Crystal	Symmetry	System	Method	Remark	Theoretical band gap [eV]	experiment
Ba₂MgMnO₆	Fm3̄m	-	HSE06	-	0.0	-
RbYbSe₂	R3̄m	-	MVS	4f levels left out	2.7	-
SrCaS₂O₈	R3̄	+0.8% uniaxial strain along [0001]	PBEsol	-	6.1	-
Cd6SnS3Se4	Cm	-	r²SCAN	-	0.0	-
C₂₆H₁₂Br₄GaS₁₄	P2₁/m	-	LDA	-	0.0	-
gamma-tellurium dioxide	-	-2% uniaxial strain along [001]	HSE06	-	4.2	unstrained TeO2 (amorphous): optical gap 3.37 eV
C₆Cl₂N₂S₄	P2₁/c	at 8 GPa	HSE06+D3(BJ)	-	0.7	-
alpha-tetrafluoromethane	C2/c	at 8 GPa	LDA	-	10.5	-
ZrPt4S7Se3	P3m1	-0.8% biaxial strain in the (0001) plane	HSE06	-	0.2	-
Mo₂As₃	C2/m	-	HSE06	-	0.0	-
Cd3Zn2Te4Se	Cm	at 6 GPa	HSE06	-	1.9	-
Rh₃AgCu₂Al₂	Pmmm	+1.6% uniaxial strain along [010], other dimensions held	PBEsol	-	0.0	-
C₅H₅NTe₃	P1̄	-	PBE0-1/3	-	1.7	-
YMnNiGe₂	I4̄m2	-	PBEsol+SOC	-	0.0	-
Cu2Al2Se3Te	Pm	-	rev-vdW-DF2	-	0.0	-
Ba₂SrCdTe₄	Cmmm	-	r²SCAN	-	1.0	-
Mg₂SSe	P4/mmm	-	PBEsol	-	2.1	-
ZnCdGe₂P₂As₂	C2	+4.5% shear strain between [010] and [100]	B1WC	-	1.1	-
Ag₂ZnSiS₂Se₂	C2	-	WC	-	0.7	-
Magnéli phase W₁₀O₂₉	-	+1.2% shear strain between [001] and [010]	r²SCAN	-	0.0	-
CdPt₂Al	P4/mmm	-	HSE06	-	0.0	-
MnFe₄Co₂Pt	I4/mmm	-	PBEsol	-	0.0	-
SO2Cl2	Fdd2	at 4 GPa	HLE17	-	4.5	-
CrAu₂	Pnma	-	vdW-DF	not the ground state	0.0	-